We ran PBEsol on the In3BiTe (0 1 0) surface in No. 11 (4.7 Å thick) and found that its mean nearest-neighbour (NN) spacing is 2.914 angstrom, its film thickness t from the outermost nuclear positions is 3.635 angstrom and its shortest interatomic distance is 2.834 angstrom. When Cu3InO6 in C2/m is calculated with r2SCAN, the DOS within ~0.4 eV of EF is 0.194 states/eV per atom, the near-EF spin polarization is -22.66 % and the max. atomic spin moment ms is 0.969 μB. We ran optB86b-vdW on Ni5Pd3Cu4Sn4 in Pmmm and found that its DOS within ~0.4 eV of EF is 0.538 states/eV per atom. We ran HSE06 on Pd6AlIn in No. 225 and found that its cell volume per atom is 15.3 Å³ per atom. When IrRuPt8Ni2Si8 in No. 6 is calculated with r2SCAN, the cell volume per atom is 14.3 Å³ per atom. When a neutral La vacancy in LaIr2Zn2B in P4/mmm (24-atom cell) is calculated with vdW-DF-cx, the DOS within ~0.4 eV of EF is 0.353 states/eV per atom. In the lab, Rh2O3 (I, R-3c) shows a band gap of 1.4 eV. When Rh2O3(II) is calculated with r2SCAN0, the theoretical largest energy gap near the Fermi level is 3.701 eV and the theoretical energy of the lowest unoccupied state relative to the highest occupied state is 3.701 eV. We ran HSE06 on the (100) surface of Na2UO4 in Pbam (14.2 Å film) and found that its specific surface energy is 0.53 J/m². When a neutral H interstitial (H(i)) in Hf3GaN in No. 63 (30 atoms/cell) is calculated with HSE06, the DOS within ~0.4 eV of EF is 0.375 states/eV per atom. When Co2PtNi in I4/mmm is calculated with PBEsol, the frequency of the lowest Γ-point optical mode (negative values denote imaginary frequencies) is 161.7 cm^-1. We ran r2SCAN on Ca2AlGaO5 in No. 1 (remark: doubtful) and found that its harmonic mean of the directional hole effective masses is 1.318 m0. When a neutral In vacancy defect (Vac(In)) in InAl3P3As in No. 5 (48-atom cell, chemical potentials of the pure elements) is calculated with vdW-DF-cx (remark: doubtful: it includes the strain energy of another functional's geometry), the formation energy E_f is 2.57 eV. We ran LDA on a slab model of the (100) surface of Rh2Ge (around 11 angstroms thick, outermost rhodium swapped out for gold) and found that its electron work function is 4.93 eV. When ReSeTe in No. 2 is calculated with GLLB-SC, the harmonic mean of the directional hole effective masses is 0.574 m0. We ran HSE06 on a P dopant on a Ge site (P(Ge)) (site 4 of 8) in Ge11Si in No. 5 (1 of 33 replaced) and found that its theoretical largest energy gap near the Fermi level is 0.494 eV and its theoretical energy of the lowest unoccupied state relative to the highest occupied state is 0.000 eV. When MgIrZn2O6 in No. 146 is calculated with r2SCAN, the a-axis length is 5.158 angstrom and the unit-cell edge length c is 13.57 angstrom.